Simulation summary

BaFeCoP₂ [I4̄m2], neutral iron antisite on the cobalt site, 25 atoms per supercell
functional: HSE12
DOS within ~0.4 eV of E_F: 0.210 states/eV per atom